formula & space group & method & remark & ΔE$_{mix}$ vs. C2/m Si$_2$C$_3$ and C2/m Ge$_2$C$_3$ [meV atom⁻¹] \\
\hline
Si3GeC6 & Cm & PBEsol & doubtful: the cell and its end members may not have kept one structure & 3.207 \\